Calculated properties

We ran r²SCAN+rVV10//rev-vdW-DF2 on CH3CCH on Hf/N-terminated HfN(100) (remark: the same calculation in rev-vdW-DF2 missed its lab check; the program warned about an electronic state) and found that its adsorption energy (negative if bound) is -2.10 eV and its formation energy (against CH4(g) and H2(g)) is 3.21 eV.